Calculated properties

DFT (PBEsol) gives Zn2HgSSe2 (Cmc21) a B_0 of 63 GPa.
PET-OMat-S (machine-learned potential) predicts that Al3 Pt2 (P-3m1) (uniaxial [0001] strain of -2.4%) has a strain energy of 6.973 meV atom⁻¹ and a tension-positive uniaxial stress of -5.905 GPa.
PBEsol+DMFT gives Co4 Hf5 Mo1 (P4/mmm) ([100]–[001] shear strain: +4.5%) a computed VBM–CBM gap of 0.00 eV.
r²SCAN+D3(BJ) predicts that HfSnSe2Te2 (P3m1) (at 6 GPa) has a volume of 25.0 Å³/atom.
r2SCAN meta-GGA predicts that Ga3 Zn1 (P4/mmm) (uniaxial [110] strain of +1.5%) has a unit-cell edge length a of 2.768 Å, a c lattice constant of 8.889 Å, a mass density of 6.695 g/cm³, an average distance from each atom to its closest neighbor of 2.768 Å, a min. Zn–1NN distance of 2.768 Å and a longest Zn bond length in the first coordination shell of 2.861 Å.
DFT-LDA predicts that TaRu (P4/mmm) (+1% biaxial strain in the (100) plane) has a D(E) averaged from about 0.2 eV below to about 0.2 eV above E_F of 1.004 states/eV per atom, a mean magnitude of the group velocity on the Fermi surface of 5.038 10⁵ m/s, a strain energy of 3.584 meV atom⁻¹ and a mean in-plane stress (negative in compression) of 3.901 GPa.
mBEEF predicts that TiInF6 (R-3) (remark: doubtful: it includes the strain energy of another functional's geometry) has an E_f of -3.13 eV/atom.
PBEsol+DMFT predicts that hcp columbium has a largest local d moment surviving at long times in the paramagnet of 0.131 μB, a largest instantaneous d-shell magnetic moment of 1.750 μB and an effective mass enhancement of 1.128.
DFT (PBEsol) predicts that Mo3 V4 (R-3m) has a volume of 13.9 Å³/atom.
DFT (PBEsol) predicts that Au3 Zn1 (Immm) (lattice fixed to that of Au3Al) has a spectral reflectance at 589 nm of 73.30 %, a n(589 nm) of 1.296, a k (589 nm) of 3.760, a n(193 nm) of 1.397 and a k (193 nm) of 1.657.
DFT (PBEsol) predicts that Li4RhAg3 (R-3m) has a volume of 13.8 Å³/atom.
r2SCAN meta-GGA predicts that Cu1 H4 I2 O4 Pb2 (P4mm) has a maximum local spin moment of 0.655 μB and a median photon energy hν for optical transitions of 6.209 eV.
HISS gives C10H14O4Pt (P-1) (remark: doubtful) a directional harmonic mean hole mass ⟨1/m_h*⟩⁻¹ of 1.926 m0.
HSE06 hybrid DFT predicts that As2 Be1 (C2/c) (ε_biax = -0.8% in the (001) plane) has a longest As bond length in the first coordination shell of 2.423 Å and a lattice strain perpendicular to the (001) planes of 0.553 %.
DFT (PBEsol) gives As4 B2 Ga1 In1 (P1) (ε_biax = -0.75% in the (001) plane) a strain energy of 1.062 meV atom⁻¹ and a mean in-plane stress (negative in compression) of -1.167 GPa.
HSE06+BSE gives Ga2 O7 Si2 (C2/m) (uniaxial [001] strain of -2.4%) a RI at 589 nm (incl. excitons) of 1.859.